Computed values

## Mg3V2O8 (space group Cmce)
DFT-r2SCAN results
mean LO-phonon energy ELO: 81 meV

## calcite-type InBO3 (space group R-3c, No. 167)
r²SCAN+rVV10 results
mean LO-phonon energy ELO: 62 meV